Calculated properties

When the (110) surface of ScTiNi2 in P4/mmm (8.5 Å film) is calculated with DFT-LDA, the work function Φ is 3.69 eV.